Task: estimate the HSE06 result for Pb1 Pd1 Pt1 Yb1 [No. 123] (1:1 superlattice).
Answer: computed band gap E_g 0.00 eV

Task: estimate the HSE06 result for Ca1 Ga3 Li1 [No. 119].
Answer: computed band gap E_g 0.00 eV

Task: estimate the BEEF-vdW result for C1 Hf4 [No. 221].
Answer: computed band gap E_g 0.00 eV

Task: estimate the LDA result for Ta4Pt4SiGe3 [Pm].
Answer: computed band gap E_g 0.00 eV

Task: estimate the r²SCAN result for Hf4Zr3Ti3Rh2 [R-3m] (1 + 1 superlattice).
Answer: computed band gap E_g 0.00 eV

Task: estimate the LDA result for As2 Hf1 Mn2 [No. 139].
Answer: computed band gap E_g 0.00 eV

Task: estimate the PBEsol result for L21 NbCo2Al.
Answer: computed band gap E_g 0.00 eV

Q: What does rVV10 give for a sheet of SnHgSe2 (two layers, parallel, Se over a hollow) (remark: doubtful: the gap is so narrow that the bands may be crossed or inverted)?
A: The computed band gap E_g is 0.12 eV.

Q: What does PBEsol give for B2 Ge1 P1 Ti4 [No. 187]?
A: The computed band gap E_g is 0.00 eV.

Q: What does r2SCANh give for ordered Mg0.75Zn0.25Se0.25S0.25Te0.5 [No. 6] (2:2 superlattice)?
A: The computed band gap E_g is 2.47 eV.

Task: estimate the HSE06 result for As2 Ge1 Mg1 [No. 122].
Answer: computed band gap E_g 1.54 eV

Q: What does LDA give for ordered Sn0.5Ge0.5O2 [No. 113] (2:2 superlattice)?
A: The computed band gap E_g is 1.11 eV.

Task: estimate the HSE06 result for Co1 Mo1 Ni3 [No. 8].
Answer: computed band gap E_g 0.00 eV

Q: What does HSE06+D3(BJ) give for HfTiS4 [P-6m2] (1 + 1 superlattice)?
A: The computed band gap E_g is 0.64 eV.

Q: What does HSE06 give for bcc Mo?
A: The computed band gap E_g is 0.00 eV.
When it is measured, the band gap is 0 eV (a metal, no gap).

Task: estimate the PBEsol+U result for Ge1 Ti1 Y1 [No. 129].
Answer: computed band gap E_g 0.00 eV

Q: What does WC give for ordered CuIn0.5Ga0.5O2 [No. 166] (2:2 superlattice)?
A: The computed band gap E_g is 0.48 eV.

Task: estimate the PBEsol+DMFT result for S1 Ti1 [No. 187].
Answer: computed band gap E_g 0.00 eV

Q: What does HSE03 give for Al1 Ba1 H1 Sn1 [No. 156]?
A: The computed band gap E_g is 0.97 eV.

Task: estimate the evGW0@r2SCAN result for ordered Si0.5Ge0.5S2 [No. 82] (1:1 superlattice).
Answer: computed band gap E_g 4.43 eV

Q: What does PBEsol give for C1 N2 Ti6 [No. 162]?
A: The computed band gap E_g is 0.00 eV.

Q: What does r²SCAN give for B1 Co1 [No. 62]?
A: The computed band gap E_g is 0.00 eV.
Experiment gives B1 Co1 (Pnma) a band gap of 0 eV (a metal, no gap).

Task: estimate the SOGGA result for TiNiPt2Al2 [Amm2].
Answer: computed band gap E_g 0.00 eV

Task: estimate the OFR2 result for Rh6 Sb1 Ta1 [No. 123] (1:1 superlattice).
Answer: computed band gap E_g 0.00 eV

Task: estimate the SCAN+rVV10 result for L10 VRh.
Answer: computed band gap E_g 0.00 eV

Q: What does optB88-vdW give for ordered Ag2Si0.5Ge0.5STe2 [No. 8] (2:2 superlattice) (remark: doubtful: the gap is so narrow that the bands may be crossed or inverted)?
A: The computed band gap E_g is 0.14 eV.

Task: estimate the PBEsol result for Hg1 Nd1 [No. 221].
Answer: computed band gap E_g 0.00 eV

Q: What does PBEsol+D3(BJ) give for ordered Cs0.5Na0.5ZnAs [No. 99] (remark: doubtful: the gap is so narrow that the bands may be crossed or inverted)?
A: The computed band gap E_g is 0.12 eV.

Task: estimate the r²SCAN result for Al1 Cu1 Pt2 W2 [No. 99] (1:1 superlattice).
Answer: computed band gap E_g 0.00 eV

Q: What does DD-RSH-CAM give for AgFeCl3I [P1]?
A: The computed band gap E_g is 4.00 eV.

Task: estimate the r²SCAN result for Al2 In2 N3 P1 [No. 160].
Answer: computed band gap E_g 0.00 eV

Task: estimate the HSE06 result for F1 P1 Sr1 Zn1 [No. 129].
Answer: computed band gap E_g 1.76 eV